DFT results

When Y4Sb3Te (Pmmm) is calculated with PBEsol + SOC, the plasma frequency is 3.6 eV, the root mean square electron velocity on the Fermi surface is 0.73 ×10⁶ m/s, the logarithmic average phonon frequency ω_log is 14 meV, the Allen–Dynes root-mean-square phonon frequency ω2 is 16 meV, the λ⟨(ħω)²⟩ is 51 meV² and the phonon energy at which the cumulative electron-phonon coupling λ(ω) reaches half its total is 18 meV.
We ran PBEsol + SOC on Rb2Hg7 (P-3m1) and found that its plasma frequency along the a axis is 4.2 eV and its ωp (E ∥ c) is 3.7 eV.